bare InSb(110) surface, reaction InCH3(g) → InCH3* (adsorption of a growth species), cell cross-section 1.80 nm² parallel to the surface / rev-vdW-DF2//r²SCAN+rVV10 (remark: not checked against measurements) / adsorption energy (negative if bound): -1.41 eV
atomic C on the Ni-terminated δ-Ni2Si(100) surface, in the b < a < c setting, C surface density 1.9 atoms/nm², global-minimum site / rev-vdW-DF2 (remark: this method missed its lab check on pure metals; the clean slab may be magnetic) / adsorption energy (C taken from gaseous CH4 minus 2 H2, negative if exothermic): 2.49 eV